Crystal  Space group  System  Method  Remark  Result  measured
PtPdSi2 (010)  #26  slab thickness = 17.8 Å  PBE  -  work function φ 4.86 eV  -
Hf3Zr4Sn  Pmm2  neutral Zr-on-Hf antisite (site 3 of 3), 32-atom cell  PBE  -  average DOS within approximately ±0.4 eV of the Fermi level 1.051 states/eV per atom  -
TiVSi4  F222  (110) surface, 8.1 Å film  PBE  -  nearest-neighbor distance averaged over all atoms 2.471 angstrom; film thickness (nucleus to nucleus) 7.104 angstrom; smallest interatomic separation 2.418 angstrom  -
Sn2GeSeTe2  #156  neutral Sn-on-Se antisite, 24-atom supercell, referenced to the pure elements  PBE  doubtful: it includes the strain energy of another functional's geometry  defect formation energy 1.55 eV  -
Li2CdPb  #225  Al dopant on a Cd site, 1/8 substitution  r2SCAN  -  energy of substitution 0.48 eV  -
GeSb2Te4  #166  In dopant on a Ge site, 1/4 substitution  PBEsol  -  energy of substitution -0.47 eV  -
orthorhombic PtSi  Pnma  (001) surface, 8.9 Å film  PBEsol  -  average DOS within approximately ±0.2 eV of the Fermi level 0.433 states/eV per atom  -
W7Mo  P-4m2  neutral W-on-Mo antisite, 32-atom cell, Mo-rich  rSCAN  doubtful: it includes the strain energy of another functional's geometry  defect formation energy -0.09 eV  -
Ga2AlInO6  #146  -  PBEsol  -  CBM effective mass 0.25 m0  -
Sn2Ge5Si  #156  Sb dopant on a Si site, 1/4 substitution  r2SCAN  -  unit-cell edge length a 4.189 angstrom; lattice constant c 13.71 angstrom; average of the 4 shortest interatomic distances from the doping site 2.754 angstrom; change in average atomic volume 2.285 %  -
AlCl3  -  Se substituting for Cl in a sheet, under +1% of biaxial strain in its plane, 4.17% Se  LDA  -  computed widest band gap in the vicinity of the Fermi level 3.977 eV; computed energy separation between the highest filled and lowest empty states 0.764 eV  -
Hf2ZrS4Te2  #12  two-dimensional structure, 1L  optB88-vdW  -  VBM depth below vacuum 5.77 eV  -
Si4Ge3Sn  #8  -  PBEsol  -  unit-cell edge length a 14.80 angstrom; b-axis lattice constant 3.987 angstrom; lattice constant c 6.884 angstrom  -
Mg2AsI  R3m  (11-20) surface, 11.0 Å film  PBE  doubtful: it includes the strain energy of another functional's geometry  surface energy σ 0.30 J/m^2  -
VO2  -  (100)-oriented film, around 9 angstroms thick, outermost oxygen swapped out for selenium  LDA  -  magnetic moment per atom 0.33 μB per atom  -
2H-Ag (0001)  -  slab thickness = 7.1 Å  r2SCAN  -  average DOS within approximately ±0.2 eV of the Fermi level 0.283 states/eV per atom  -
SnGe2Si3N8  Pm  neutral Si-on-Ge antisite (site 1 of 2), 42-atom cell  r2SCAN  doubtful: the cell isn't fully relaxed  computed widest band gap in the vicinity of the Fermi level 3.094 eV; computed energy separation between the highest filled and lowest empty states 3.094 eV  -
TaNbC2 (11-20)  #187  slab thickness = 7.6 Å  RPBE  doubtful: it includes the strain energy of another functional's geometry  surface energy σ 2.43 J/m^2  -
CaPd2As2  -  (100)-oriented film, about 9 Å thick, orientation given in the ordered crystal's axes, with antimony in place of the outermost arsenic  PBEsol  -  average DOS within approximately ±0.2 eV of the Fermi level 0.509 states/eV per atom  -
LuSH  #129  neutral S vacancy defect, calculated in a cell of 24 atoms  RPBE  doubtful  total spin moment per cell 0.155 μ_B; largest atomic spin magnetic moment 0.006 μ_B  -
Ge2SSe  #11  two-dimensional structure, layer count 2  WC  -  directional harmonic mean hole mass ⟨1/m_h*⟩⁻¹ 0.309 m0  -
Ti2CN  #166  P dopant on a N site, 1/7 substitution  PBE  -  average DOS within approximately ±0.4 eV of the Fermi level 0.322 states/eV per atom  -
NiCu  P-6m2  (11-20) surface, 8.6 Å film  PBEsol  doubtful  spin polarization P close to the Fermi level -51.28 %  -
LiRuIn2 (110)  #225  slab thickness = 11.4 Å  PBE  doubtful: it includes the strain energy of another functional's geometry  surface energy σ 0.87 J/m^2  -
WSeTe  -  neutral Te-on-Se antisite in a sheet, 36-atom cell  PBE  -  out-of-plane distance between the outermost atoms 3.755 angstrom; mean outward relaxation of the nearest neighbours around the defect 0.022 angstrom; maximum host-atom displacement Δr_max 0.085 angstrom  -
Zr4Co7Si6  #229  Pt dopant on a Co site (6-fold site), 1/14 substitution  PBE  doubtful  average DOS within approximately ±0.4 eV of the Fermi level 0.436 states/eV per atom  -
SrNi2As2  I4/mmm  (101) surface, 3.9 Å film  PBE  -  nearest-neighbor distance averaged over all atoms 2.436 angstrom; film thickness (nucleus to nucleus) 2.905 angstrom; smallest interatomic separation 2.298 angstrom  -
zircon (ZrSiO4)  -  (110) surface, slab thickness = 9.4 Å  PBEsol  -  VBM depth below vacuum 7.84 eV  -
GaP  -  (11-20)-oriented film, around 8 angstroms thick, outermost phosphorus swapped out for arsenic  PBE  -  computed band-gap energy 1.59 eV  -
SiO2 (010)  #33  slab thickness = 7.1 Å  PW91  -  surface energy σ 2.04 J/m^2  SiO2 (amorphous, fused silica): mean surface energy = 0.3 J/m² (approximate, solid-vapour)
Sc2Cd2InGaC4  #121  -  MACE-MPA-0 (machine-learned potential)  -  average volume per atom 16.7 A^3/atom  -
WMo5 (100)  #10  slab thickness = 8.1 Å  PBEsol  -  average DOS within approximately ±0.2 eV of the Fermi level 0.752 states/eV per atom  -